According to HSE06, a Li substitutional on Al next to an O substitutional on N in 2H-AlN (charge +1, spin 1, about Cs symmetry, nucleus: Al with 4 N at 1.87 to 1.89 Å, 1.89 Å from the atom with the most spin, mean of 2 alike, the higher in isotropic coupling's size of 2 such) (remark: the isotropic part lacks core polarization) has a smallest-magnitude principal value of the ²⁷Al hyperfine tensor of -12.5 MHz, an intermediate-magnitude principal component of A(²⁷Al) of -13.7 MHz and a ²⁷Al principal hyperfine constant Aii (largest in magnitude) of -14.0 MHz. According to HSE06, a Ca substitutional on Al next to a N substitutional on O in α-Al₂O₃ [R3̄c] (charge -1, spin 1/2, about C1 symmetry, nucleus: Al with 1 N at 1.86 Å and 5 O at 1.87 to 2.01 Å, 1.86 Å from the atom with the most spin) (remark: the isotropic part lacks core polarization) has a smallest-magnitude principal value of the ²⁷Al hyperfine tensor of -32.7 MHz, an intermediate-magnitude principal component of A(²⁷Al) of -34.8 MHz and a ²⁷Al principal hyperfine constant Aii (largest in magnitude) of -35.3 MHz.